When hexagonal Na2Li3AuSb2 (P6_3/mmc) (no spin) is calculated with r²SCAN, the bulk modulus B is 29 GPa.